First-principles data

* monoclinic SnZn₄S₆ [#9]: revPBE+D3(BJ) (remark: doubtful: it includes the strain energy of another functional's geometry) energy of formation -0.6 eV per atom
* trigonal EuSiN₂ [#156]: r²SCAN+rVV10 (remark: doubtful: it includes the strain energy of another functional's geometry) energy of formation -0.9 eV per atom
* trigonal AlGaInAs₃ [#156]: PBE energy of formation -0.3 eV per atom
* cubic Ni₄Co₂W₆B [#227]: PBE energy of formation -0.1 eV per atom